Calculated properties

| crystal | space group | system | method | remark | calculated Eg^dir [eV] | lab value |
|---|---|---|---|---|---|---|
| ScBiO3 | Pm-3m | - | PBE | - | 0.863 | - |
| SrCu2O2 | I41/amd | biaxial ε∥ = -0.8%, (001) plane | revPBE+D3(BJ) | - | 1.808 | unstrained SrCu2O2 (tetragonal, I41/amd): band gap 3.3 eV (direct) |
| Sb2SeTe2 | - | two-dimensional (2D) nanosheet, -0.5% equibiaxial in-plane strain | HSE06@PBE | doubtful | 1.324 | - |
| AuSbAsBr | R3m | - | r²SCAN+rVV10 | - | 1.073 | - |
| C2Si | P3m1 | -2.4% biaxial strain in the (0001) plane | HSE06@PBE | - | 4.031 | - |
| Ca2PbF6 | P-3m1 | - | HSE06@PBE | - | 6.311 | - |
| ordered ZnSe0.5Te0.5 | R3m | - | HSE03 | - | 1.383 | ZnSe0.5Te0.5 (alloy, F-43m): band gap 2.3 eV |
| Mg4SeTe3 | P3m1 | -0.5% biaxial strain in the (0001) plane | TASK | - | 4.243 | - |